{"compound": "triclinic UVO3(AsO4)(SeO4)", "space_group": "P-1", "system": "(110) slab", "method": "r2SCAN+D4", "remark": "perhaps lowered by a distortion", "surface energy [J/m²]": 0.24}
{"compound": "MgAl10O16", "space_group": "R3m", "method": "r2SCAN", "density [g/cm³]": 3.64, "energy above competing phases [meV/atom]": 30, "cohesive energy [eV/atom]": 6.34}
{"compound": "Mg2HfTi2CN4", "space_group": "R-3m", "method": "r2SCAN", "formation energy [eV per atom]": -1.45}
{"compound": "triclinic BeCN2", "space_group": "P-1", "system": "neutral V_{Be} defect, Be-rich conditions", "method": "r2SCAN", "formation energy [eV]": 2.42}